First-principles data

With LAK on r2SCAN geometries, we obtain for an In atom (bonded to 5 O; to 4 O without the defect; 3.30 Å from the defect) at an O vacancy (charge +2; the missing O was bonded to 1 In, 1 Ga and 1 Zn; nearest metals Zn at 2.3 Å, In at 3.3 Å, Ga at 3.3 Å and In at 3.6 Å) in low-density amorphous InGaZnO4 (4.75 g/cm³) (remark: such values missed their lab check, which had only other elements; a learned potential made the glass) a C_Q(¹¹⁵In) of -294 MHz.